Simulation summary

Compound	Space group	Case	Theory	Result
CsCl-type OSr	-	(2 1 1) surface	r2SCAN	surface formation energy 0.51 J m⁻²
HfSTe	P3m1, trigonal	-	r²SCAN+rVV10, from the Fermi surface	average plasma frequency ωp 0.31 eV